Simulation summary

## C on O's site with added F near the interface of amorphous HfO2 on amorphous In2O3, 6.4 Å into the amorphous In2O3 from interface 1
r2SCAN results
remark: one site in one model; one charge is only metastable; includes a wider rearrangement of the stack; an unsure charge correction; its depth differs with its charge; the same calculation in HSE06 missed its lab check
E(+5/+3) − EV, with EV of amorphous In2O3: 3.28 eV